compound, symmetry, case, functional, outward relaxation of surface Bi atoms relative to the slab center [Å]
BiAlS2, "C2/c, no. 15", "(20-1) surface plane, terminated by a half-occupied layer of Bi, with S beneath", DFT-r2SCAN, -0.26